amorphous InGaZnO4, O atom (of a hydroxyl; neighbours Zn at 2.03 Å (which has 4 O), Zn at 2.07 Å (5 O), In at 2.35 Å (6 O); H at 0.970 Å; 0.97 Å from the defect) at interstitial H (charge +1; as a hydroxyl; nearest metals In at 2.5 Å, Zn at 2.5 Å, Zn at 2.5 Å, Ga at 2.8 Å and Zn at 3.1 Å), 1 eV broadening, energy scale calibrated to ZnO's measured peak by LAK with a full core hole on r2SCAN geometries (remark: such values missed their lab check; a learned potential made the glass) => O K-edge absorption onset at a cross section of 0.25 Mb 533.56 eV, O K-edge absorption centroid position in the 528–548 eV window 538.92 eV, location of the 1st of 2 maxima in the O K-edge absorption cross-section 536.1 eV, position of the 2nd of 2 oxygen K-edge absorption peaks 540.3 eV
amorphous In-Ga-Zn oxide (In:Ga:Zn = 1:4:1), O atom (neighbours Ga at 1.79 Å (which has 4 O), Ga at 1.84 Å (4 O), Ga at 1.93 Å (5 O); 2.23 Å from the defect) at an O vacancy (charge +2; the missing O was bonded to 3 Ga; nearest metals Ga at 2.4 Å, Ga at 2.7 Å, Ga at 2.9 Å, Ga at 3.3 Å and Ga at 3.5 Å), 1 eV broadening, energy scale calibrated to ZnO's measured peak by r2SCAN with a full core hole (remark: such values missed their lab check; a learned potential made the glass) => O K-edge absorption onset at a cross section of 0.25 Mb 533.15 eV, O K-edge absorption centroid position in the 528–548 eV window 539.00 eV, location of the 1st of 3 maxima in the O K-edge absorption cross-section 535.0 eV, position of the 2nd of 3 oxygen K-edge absorption peaks 536.6 eV, O K-edge photoabsorption peak location (no. 3 of 3) 541.1 eV